DFT results

tungsten triselenide [P6/mmm]
functional: r²SCAN
density of states within about 0.4 eV of the Fermi level: 0.701 states/eV per atom

AgCuAl6 [P4/mmm], -0.8% biaxial strain in the (001) plane
functional: GGA-PBE
density of states within about 0.2 eV of the Fermi level: 0.340 states/eV per atom